| compound | symmetry | case | theory | reflectance at 633 nm [%] | LSPR quality factor −ε′/ε″ (λ = 633 nm) | L* | color coordinate a* | b* component in CIE L*a*b* color space | C*ab |
|---|---|---|---|---|---|---|---|---|---|
| Sr4Ir6O19 | I23 | wavelength: 633, thickness: 10 | r2SCAN meta-GGA | 45 | 0.79 | 45 | 48 | 2 | 49 |
| La4Re6O19 | I23 | wavelength: 633, thickness: 10 | r2SCAN meta-GGA | 19 | 0.00 | 43 | 17 | -9 | 19 |